Computed values

formula  system  functional  remark  q_IAO(N) in the ground state [e]
amorphous Al2O3 on amorphous InGaZn4O7  added N atom (bonded to 4 Zn at 1.88 to 1.93 Å; 2.1 Å into the amorphous InGaZn4O7 from the interface) at an O vacancy with added N (charge -1; 2.1 Å into the amorphous InGaZn4O7 from the interface) in a stack  hybrid DFT (HSE06)  one small model of the interface  -1.84
SiO2/Si3N4 interface  N atom (bonded to 1 H at 1.01 Å and 2 Si at 1.70 Å; 3.1 Å from the defect's centre; 4.2 Å into the amorphous Si3N4 from the interface) at a Si dangling bond (backed by three N) with added Br (charge 0; 2.6 Å into the amorphous Si3N4 from the interface) in a stack  hybrid DFT (HSE06)  one small model of the interface  -1.06